crystal; symmetry; case; functional; remark; surface energy σ [J/m2]
TiBi2; Fddd, #70; (010) surface, 5.1 Å thick film; HSE06; doubtful: it includes the strain energy of another functional's geometry; 0.8
BeCdSe2; Pna2_1, #33; (100) surface, 13.5 Å thick film; HSE12s; doubtful: it includes the strain energy of another functional's geometry; 0.4